Simulation summary

DFT-r2SCAN gives the (Ca$_{Hf}$ + W$_{Hf}$) complex in monoclinic hafnia (remark: the host may rearrange around Ca_Hf–W_Hf(+2); the host may rearrange around Ca_Hf(0)) a binding energy of the complex (Ca$_{Hf}^{×}$ + W$_{Hf}^{••}$ -> (Ca$_{Hf}$–W$_{Hf}$)$^{••}$, isolated defects minus complex) of 0.20 eV.
PBE0 gives As on Si's site next to interstitial H in α-quartz SiO2 (P3221) (remark: As_Si–H_i(+2) is lower with its parts further apart) a binding energy of the complex (As$_{Si}^{•}$ + H$_{i}^{•}$ -> (As$_{Si}$–H$_{i}$)$^{••}$, isolated defects minus complex) of -1.41 eV.
DFT-HSE06 predicts that the (Be$_{Ga}$ + Zr$_{Ga}$) complex in monoclinic gallium(III) oxide has a binding energy of the complex (Fermi level at the host's own trapped hole's level, isolated defects minus complex) of -0.21 eV, a binding energy of the complex (E$_{F}$ = E$_{v}$ + E$_{g}$/2, isolated defects minus complex) of 0.62 eV, a binding energy of the complex (n-type limit, E$_{F}$ = E$_{c}$, isolated defects minus complex) of 0.62 eV and a binding energy of the complex (neutral pair from neutral constituents, isolated defects minus complex) of 3.61 eV.